DFT results

We ran ωB97M-V without VV10//ωB97X-D3(BJ) on gaseous GeMe2F (name: fluorodimethylgermanium) and found that its permanent electric dipole moment is 2.67 D.
When gaseous SeHI is calculated with PBE0-D3(BJ), the permanent electric dipole moment is 0.77 D, the HOMO eigenvalue is -6.76 eV, the theoretical HOMO-LUMO separation is 3.98 eV, the E_ZPVE is 20.3 kJ mol⁻¹, the standard-state entropy at 298 K is 283 J/(mol K) and the harmonic IR peak position of the most intense band is 714 1/cm.
When gaseous V(O)Me (name: methyloxovanadium) is calculated with ωB97M-V without VV10//ωB97X-D3(BJ), the permanent electric dipole moment is 4.20 D.
We ran scalar-relativistic r²SCAN on a single gas-phase pair of neutral Ba and Ta atoms (for the lowest state found, signed by the polarity of the tantalum end) and found that its permanent dipole moment (PDM) at R = 0.4 Å is 0.75 D, its permanent dipole moment (PDM) at R = 0.45 Å is 2.75 D, its permanent dipole moment (PDM) at R = 0.5 Å is 2.36 D, its permanent dipole moment (PDM) at R = 0.6 Å is -2.39 D, its permanent dipole moment (PDM) at R = 0.7 Å is -4.54 D and its permanent dipole moment (PDM) at R = 0.8 Å is -6.23 D.
When gaseous SiH3O (name: siloxy radical) is calculated with ωB97M-V without VV10//ωB97X-D3(BJ), the permanent electric dipole moment is 1.67 D.
We ran scalar-relativistic r²SCAN on a single gas-phase pair of neutral Li and Tc atoms (for the lowest state found, signed by the polarity of the technetium end) and found that its permanent dipole moment (PDM) at R = 0.1 Å is 0.71 D, its permanent dipole moment (PDM) at R = 0.125 Å is 0.72 D, its permanent dipole moment (PDM) at R = 0.15 Å is 0.72 D, its permanent dipole moment (PDM) at R = 0.2 Å is 0.74 D, its permanent dipole moment (PDM) at R = 0.25 Å is 0.82 D and its permanent dipole moment (PDM) at R = 0.3 Å is 0.93 D.
We ran scalar-relativistic r²SCAN on a single gas-phase pair of neutral Cr and Ga atoms (for the lowest state found, signed by the polarity of the gallium end) and found that its permanent dipole moment (PDM) at R = 2 Å is -1.55 D, its permanent dipole moment (PDM) at R = 2.2 Å is -1.81 D and its permanent dipole moment (PDM) at R = 2.4 Å is -1.12 D.
We ran PBE0-D3(BJ) on gaseous B(SH)3 and found that its permanent electric dipole moment is 0.00 D, its HOMO eigenvalue is -7.63 eV, its theoretical HOMO-LUMO separation is 6.76 eV, its E_ZPVE is 88.4 kJ mol⁻¹, its standard-state entropy at 298 K is 319 J/(mol K) and its harmonic IR peak position of the most intense band is 1037 1/cm.
We ran PBE0-D3(BJ) on gaseous Cu(nacnac)(SMe2) (nacnac: N,N'-dimethyl-2,4-pentanediiminato) and found that its permanent electric dipole moment is 3.23 D, its HOMO eigenvalue is -4.77 eV, its theoretical HOMO-LUMO separation is 4.41 eV, its E_ZPVE is 711.3 kJ mol⁻¹, its standard-state entropy at 298 K is 570 J/(mol K) and its harmonic IR peak position of the most intense band is 1541 1/cm.
We ran scalar-relativistic r²SCAN on an isolated pair of neutral Li and Bi atoms (lowest electronic state found, positive if the Bi end is positive) and found that its permanent dipole moment (PDM) at R = 0.9 Å is -1.67 D, its permanent dipole moment (PDM) at R = 1 Å is -1.49 D, its permanent dipole moment (PDM) at R = 1.1 Å is -1.40 D, its permanent dipole moment (PDM) at R = 1.2 Å is -1.37 D, its permanent dipole moment (PDM) at R = 1.3 Å is -1.42 D and its permanent dipole moment (PDM) at R = 1.4 Å is -1.53 D.
When a single gas-phase pair of neutral Ni and Te atoms (for the lowest state found, signed by the polarity of the tellurium end) is calculated with scalar-relativistic r²SCAN, the permanent dipole moment (PDM) at R = 0.3 Å is -1.57 D, the permanent dipole moment (PDM) at R = 0.35 Å is 1.49 D, the permanent dipole moment (PDM) at R = 0.4 Å is 0.86 D, the permanent dipole moment (PDM) at R = 0.45 Å is -1.07 D, the permanent dipole moment (PDM) at R = 0.5 Å is -0.93 D and the permanent dipole moment (PDM) at R = 0.6 Å is -1.60 D.
When a single gas-phase pair of neutral H and Cd atoms (for the lowest state found, signed by the polarity of the cadmium end) is calculated with scalar-relativistic r²SCAN, the permanent dipole moment (PDM) at R = 0.6 Å is -0.33 D, the permanent dipole moment (PDM) at R = 0.7 Å is -0.48 D, the permanent dipole moment (PDM) at R = 0.8 Å is -0.62 D, the permanent dipole moment (PDM) at R = 0.9 Å is -0.69 D, the permanent dipole moment (PDM) at R = 1 Å is -0.67 D and the permanent dipole moment (PDM) at R = 1.1 Å is -0.59 D.
We ran ωB97M-V without VV10//ωB97X-D3(BJ) on gaseous SiCl2(NMe2)2 (name: dichlorobis(dimethylamino)silane) and found that its permanent electric dipole moment is 2.52 D.
When gaseous PH2(NHtBu) (name: (tert-butylamino)phosphine) is calculated with ωB97M-V without VV10//ωB97X-D3(BJ), the permanent electric dipole moment is 1.63 D.
We ran PBE0-D3(BJ) on gaseous SiF3(StBu) and found that its permanent electric dipole moment is 3.35 D, its HOMO eigenvalue is -7.69 eV, its theoretical HOMO-LUMO separation is 7.29 eV, its E_ZPVE is 351.3 kJ mol⁻¹, its standard-state entropy at 298 K is 435 J/(mol K) and its harmonic IR peak position of the most intense band is 859 1/cm.
When gaseous TiCp2H2 is calculated with PBE0-D3(BJ), the permanent electric dipole moment is 1.85 D, the HOMO eigenvalue is -6.95 eV, the theoretical HOMO-LUMO separation is 5.24 eV, the E_ZPVE is 480.0 kJ mol⁻¹, the standard-state entropy at 298 K is 418 J/(mol K) and the harmonic IR peak position of the most intense band is 1666 1/cm.
When a single gas-phase pair of neutral Ca and V atoms (for the lowest state found, signed by the polarity of the vanadium end) is calculated with scalar-relativistic r²SCAN, the permanent dipole moment (PDM) at R = 0.2 Å is -1.81 D, the permanent dipole moment (PDM) at R = 0.25 Å is -2.20 D, the permanent dipole moment (PDM) at R = 0.3 Å is -2.46 D, the permanent dipole moment (PDM) at R = 0.35 Å is -1.84 D, the permanent dipole moment (PDM) at R = 0.4 Å is -1.38 D and the permanent dipole moment (PDM) at R = 0.45 Å is -1.28 D.
We ran scalar-relativistic r²SCAN on an isolated pair of neutral Ne and Sn atoms (lowest electronic state found, positive if the Sn end is positive) and found that its permanent dipole moment (PDM) at R = 0.5 Å is -1.19 D, its permanent dipole moment (PDM) at R = 0.6 Å is -0.27 D, its permanent dipole moment (PDM) at R = 0.7 Å is -0.60 D, its permanent dipole moment (PDM) at R = 0.8 Å is -1.11 D, its permanent dipole moment (PDM) at R = 0.9 Å is -3.42 D and its permanent dipole moment (PDM) at R = 1 Å is -4.35 D.
When a single gas-phase pair of neutral C and Sn atoms (for the lowest state found, signed by the polarity of the tin end) is calculated with scalar-relativistic r²SCAN, the permanent dipole moment (PDM) at R = 1.6 Å is 1.59 D and the permanent dipole moment (PDM) at R = 1.8 Å is 2.02 D.
When an isolated pair of neutral Ga and Ag atoms (lowest electronic state found, positive if the Ag end is positive) is calculated with scalar-relativistic r²SCAN, the permanent dipole moment (PDM) at R = 0.7 Å is -2.16 D, the permanent dipole moment (PDM) at R = 0.8 Å is -1.82 D, the permanent dipole moment (PDM) at R = 0.9 Å is -1.30 D, the permanent dipole moment (PDM) at R = 1 Å is -0.18 D, the permanent dipole moment (PDM) at R = 1.1 Å is -0.99 D and the permanent dipole moment (PDM) at R = 1.2 Å is -0.71 D.
When gaseous SiH3(OCH2CF3) (name: (2,2,2-trifluoroethoxy)silane) is calculated with ωB97M-V without VV10//ωB97X-D3(BJ), the permanent electric dipole moment is 1.80 D.
We ran scalar-relativistic r²SCAN on a single gas-phase pair of neutral Li and F atoms (for the lowest state found, signed by the polarity of the fluorine end) and found that its permanent dipole moment (PDM) at R = 0.25 Å is 5.39 D, its permanent dipole moment (PDM) at R = 0.3 Å is 5.25 D, its permanent dipole moment (PDM) at R = 0.35 Å is 5.10 D, its permanent dipole moment (PDM) at R = 0.4 Å is 4.95 D, its permanent dipole moment (PDM) at R = 0.45 Å is 4.81 D and its permanent dipole moment (PDM) at R = 0.5 Å is 4.60 D.
When gaseous Mo(C2Me2)(CO)5 (C2Me2: 2-butyne) is calculated with PBE0-D3(BJ), the permanent electric dipole moment is 4.51 D, the HOMO eigenvalue is -6.19 eV, the theoretical HOMO-LUMO separation is 4.56 eV, the E_ZPVE is 335.4 kJ mol⁻¹, the standard-state entropy at 298 K is 567 J/(mol K) and the harmonic IR peak position of the most intense band is 2059 1/cm.
We ran ωB97M-V without VV10//ωB97X-D3(BJ) on gaseous Zr(OiPr)4 (name: tetraisopropoxozirconium) and found that its permanent electric dipole moment is 0.45 D.
We ran ωB97M-V without VV10//ωB97X-D3(BJ) on gaseous Co(SiH3)(CO)4 (name: tetracarbonyl(silyl)cobalt) and found that its permanent electric dipole moment is 0.84 D.
When a single gas-phase pair of neutral H and Cs atoms (for the lowest state found, signed by the polarity of the cesium end) is calculated with scalar-relativistic r²SCAN, the permanent dipole moment (PDM) at R = 1.2 Å is -0.88 D, the permanent dipole moment (PDM) at R = 1.3 Å is 0.02 D, the permanent dipole moment (PDM) at R = 1.4 Å is 0.90 D, the permanent dipole moment (PDM) at R = 1.5 Å is 1.75 D, the permanent dipole moment (PDM) at R = 1.6 Å is 2.56 D and the permanent dipole moment (PDM) at R = 1.8 Å is 4.05 D.
When gaseous MgEtCl is calculated with PBE0-D3(BJ), the permanent electric dipole moment is 2.36 D, the HOMO eigenvalue is -6.99 eV, the theoretical HOMO-LUMO separation is 5.85 eV, the E_ZPVE is 170.8 kJ mol⁻¹, the standard-state entropy at 298 K is 330 J/(mol K) and the harmonic IR peak position of the most intense band is 603 1/cm.
We ran PBE0-D3(BJ) on gaseous SbMe2(NHtBu) and found that its permanent electric dipole moment is 0.88 D, its HOMO eigenvalue is -6.37 eV, its theoretical HOMO-LUMO separation is 6.13 eV, its E_ZPVE is 551.4 kJ mol⁻¹, its standard-state entropy at 298 K is 467 J/(mol K) and its harmonic IR peak position of the most intense band is 1254 1/cm.
We ran ωB97M-V without VV10//ωB97X-D3(BJ) on gaseous iPr-fmd (name: the neutral radical of the N,N'-diisopropylformamidinato ligand) and found that its permanent electric dipole moment is 1.65 D.
We ran ωB97X-D3(BJ) on gaseous MoO(SiCl3)Cl3 and found that its magnitude of the dipole moment is 0.67 D.
We ran scalar-relativistic r²SCAN on a single gas-phase pair of neutral Xe and Lu atoms (for the lowest state found, signed by the polarity of the lutetium end) and found that its permanent dipole moment (PDM) at R = 0.4 Å is 0.57 D, its permanent dipole moment (PDM) at R = 0.45 Å is 3.35 D, its permanent dipole moment (PDM) at R = 0.5 Å is 7.37 D, its permanent dipole moment (PDM) at R = 0.6 Å is 0.54 D, its permanent dipole moment (PDM) at R = 0.7 Å is -0.76 D and its permanent dipole moment (PDM) at R = 0.8 Å is -1.60 D.
When gaseous SeEt2 is calculated with PBE0-D3(BJ), the permanent electric dipole moment is 1.65 D, the HOMO eigenvalue is -5.96 eV, the theoretical HOMO-LUMO separation is 5.75 eV, the E_ZPVE is 346.8 kJ mol⁻¹, the standard-state entropy at 298 K is 358 J/(mol K) and the harmonic IR peak position of the most intense band is 3043 1/cm.